Simulation summary

Interstitial As at the perfect 60° dislocation in elemental silicon in Fd-3m, cubic (Burgers vector 1/2⟨110⟩, line along ⟨110⟩, glide plane (111), core structure: glide set, with a 5/7 ring and its core atoms paired along the line, one defect per 15.4 Å of line) was studied in r2SCAN meta-GGA (remark: this method missed its lab check), where its binding energy to the dislocation (positive if they attract, charge +1) equals 3.14 eV and its binding energy to the dislocation (positive if they attract, charge -1) equals 2.98 eV.
Pb substituting for Ge at the 90° Shockley partial in germanium in Fd-3m, cubic (Burgers vector 1/6⟨112⟩, line along ⟨110⟩, glide plane (111), core structure: glide set, with the double-period reconstruction, one defect per 16.1 Å of line) was studied in r2SCAN meta-GGA (remark: this method missed its lab check in Si), where its binding energy to the dislocation (positive if they attract, charge 0) equals 0.51 eV.
Interstitial N at the core of the 90° Shockley partial dislocation with C core atoms in carborundum in F-43m, cubic (Burgers vector 1/6⟨112⟩, line along ⟨110⟩, glide plane (111), core structure: glide set, with the double-period reconstruction, one defect per 12.3 Å of line) was studied in HSE06 on r²SCAN geometries (remark: the same calculation in r2SCAN missed its lab check in Si), where its binding energy to the dislocation (positive if they attract, Fermi level at mid-gap, charge 0 at the core and +1 in the bulk) equals 4.41 eV, its binding energy to the dislocation (positive if they attract, charge +1) equals 4.25 eV and its binding energy to the dislocation (positive if they attract, charge 0) equals 4.42 eV.
Ni_Ga substitutional defect at a 30° Shockley partial with Ga core in gallium monoarsenide in F-43m, cubic (Burgers vector 1/6⟨112⟩, line along ⟨110⟩, glide plane (111), core structure: glide set, with its core atoms paired along the line, one defect per 16.0 Å of line) was studied in r2SCAN meta-GGA (remark: this method missed its lab check in Si), where its binding energy to the dislocation (positive if they attract, Fermi level at mid-gap, charge 0 at the core and -1 in the bulk) equals 0.42 eV, its binding energy to the dislocation (positive if they attract, charge 0) equals 0.61 eV and its binding energy to the dislocation (positive if they attract, charge -1) equals 0.03 eV.